With PBE, we obtain for Al$_2$B$_2$N$_3$As (Amm2, orthorhombic) a calculated E$_{gap}$ of 0.0 eV.

Calculations on Al$_2$NiCo (P4/mmm, tetragonal) ((110)-plane biaxial strain: -3.6%) with PBEsol yield a calculated E$_{gap}$ of 0.0 eV.

With PBEsol, we obtain for TaMo5N6 (C2/m) (-1.2% uniaxial strain along [010]) a calculated E$_{gap}$ of 0.0 eV.

Calculations on a two-dimensional structure of PbSn$_3$O$_4$ (uniaxially strained in-plane by +0.8%, normal to a shortest lattice vector) with HSE06@PBE yield a calculated E$_{gap}$ of 3.6 eV.

With PW91, we obtain for HfTiCN (P4/mmm) (on the lattice of HfZrCN) a calculated E$_{gap}$ of 0.0 eV.

Calculations on SnNiAg$_2$ (F-43m, cubic) with LDA yield a calculated E$_{gap}$ of 0.0 eV.

Calculations on AuInO (P-42m, tetragonal) with PBEsol yield a calculated E$_{gap}$ of 0.0 eV.

Calculations on sulvanite-type Cu3TaSe4 (P-43m) with TASK yield a calculated E$_{gap}$ of 2.0 eV. In experiments on it, the band gap is 2.35 eV (sulvanite).

With LDA, we obtain for ordered In$_{0.75}$Sc$_{0.25}$N (P3m1, trigonal) a calculated E$_{gap}$ of 0.7 eV.

Calculations on titanium orthosilicate (Cmmm, orthorhombic) with GW (G₀W₀@LDA) yield a calculated E$_{gap}$ of 2.9 eV.

Calculations on ordered Hf$_{0.125}$Ti$_{0.875}$Si (Pm, monoclinic) with r2SCAN yield a calculated E$_{gap}$ of 0.0 eV.

With PBE0, we obtain for zinc-blende silicon carbide (uniaxial strain ∥ [001]: -1.2%) a calculated E$_{gap}$ of 2.9 eV. When unstrained SiC (β, sphalerite, F-43m) is measured, the band gap is 2.3 eV (298 K).

With LDA, we obtain for Sb$_3$B$_4$N$_7$ (Cm, monoclinic) (at a pressure of 2 GPa) (remark: doubtful: the gap is so narrow that the bands may be crossed or inverted) a calculated E$_{gap}$ of 0.0 eV.

Calculations on wurtzite SiGe (P63mc) (+2.4% biaxial strain in the (10-10) plane, other dimensions held) with PBE0 yield a calculated E$_{gap}$ of 1.5 eV. As measured, Si0.5Ge0.5 (alloy, amorphous) has an optical gap of 1.43 eV (film, hydrogenated a-Si,Ge:H, about 50 at.% Ge, magnetron sputtered, Tauc plot).

Calculations on Cr7MoN8 (Cm) with PBE (remark: doubtful) yield a calculated E$_{gap}$ of 0.0 eV.

Calculations on HfTiO4 (Cmmm) (on the lattice of GeTiO4) with HSE06 yield a calculated E$_{gap}$ of 4.1 eV. When HfTiO4 (orthorhombic, Pbcn) is measured, the optical gap is 3.42 eV (nanostructure, nanocrystalline sputtered film, allowed indirect transition, optical transmission).